Calculated properties

When a B antisite on the N site neighboring an Al-on-B substitution in h-BN (space group P6_3/mmc, hexagonal) (at the measured lattice, charge +3, spin 1/2, about Cs symmetry, nucleus: N with 3 B at 1.43 to 1.49 Å, 3.17 Å from the atom with the most spin, mean of 2 alike) is calculated with PBEsol on HSE06 geometries, the isotropic hyperfine parameter A_iso of ¹⁴N is 1.05 MHz, the dipolar hyperfine coupling T of ¹⁴N (A∥ = A_iso + 2T) is 1.47 MHz, the ¹⁴N nuclear quadrupole coupling constant is 0.80 MHz and the Voronoi atomic spin population ρ is 0.027 electrons.

We ran PBEsol on HSE06 geometries on an Au-on-Al substitution in AlN (charge -1, spin 1/2, about C3v symmetry, nucleus: N with 4 Al at 1.88 to 1.91 Å, 4.78 Å from the atom with the most spin, mean of 3 alike) and found that its isotropic hyperfine parameter A_iso of ¹⁴N is 2.22 MHz, its dipolar hyperfine coupling T of ¹⁴N (A∥ = A_iso + 2T) is 0.93 MHz, its ¹⁴N nuclear quadrupole coupling constant is -0.10 MHz and its Voronoi atomic spin population ρ is 0.017 electrons.